Within DFT-r2SCAN, Sr2ZnIn2 in C2/m is found to have an elastic constant (C46) of 1.7 GPa. Within DFT-r2SCAN, BaLaAu2 in Pmn21 is found to have an elastic constant (C44) of 13.7 GPa, an elastic constant (C55) of 18.3 GPa and an elastic constant (C66) of 17.1 GPa. post-perovskite magnesium metagermanate was studied in DFT-r2SCAN, where its elastic constant (C44) equals 51.2 GPa, its elastic constant (C55) equals 45.4 GPa and its elastic constant (C66) equals 28.4 GPa. Within DFT-r2SCAN, barium yttrium copper oxide (Ba4YCu3O9) in Pm-3n is found to have an elastic constant (C11) of 219 GPa, an elastic constant (C12) of 66.3 GPa and an elastic constant (C44) of 47.1 GPa. SrKB5O9 in P21/c was studied in DFT-r2SCAN, where its elastic constant (C44) equals 14.6 GPa, its elastic constant (C55) equals 38.8 GPa, its elastic constant (C66) equals 23.7 GPa, its elastic constant (C15) equals -5.9 GPa, its elastic constant (C25) equals -3.9 GPa and its elastic constant (C35) equals -4.3 GPa. Within r2SCAN+rVV10, AgUCl6 in C2/m is found to have an elastic constant (C44) of 5.4 GPa, an elastic constant (C55) of 12.2 GPa, an elastic constant (C66) of 6.4 GPa, an elastic constant (C15) of -3.9 GPa, an elastic constant (C25) of 0.6 GPa and an elastic constant (C35) of -0.6 GPa. Within DFT-r2SCAN, Ba2CuWO6 in I4/mmm is found to have an elastic constant (C11) of 287 GPa, an elastic constant (C12) of 90.5 GPa, an elastic constant (C13) of 87.0 GPa, an elastic constant (C33) of 135 GPa, an elastic constant (C44) of 65.9 GPa and an elastic constant (C66) of 55.1 GPa. Y6SbP2S3 in C2/m was studied in DFT-r2SCAN, where its elastic constant (C11) equals 185 GPa, its elastic constant (C12) equals 31.7 GPa, its elastic constant (C13) equals 34.7 GPa, its elastic constant (C22) equals 158 GPa, its elastic constant (C23) equals 68.6 GPa and its elastic constant (C33) equals 151 GPa.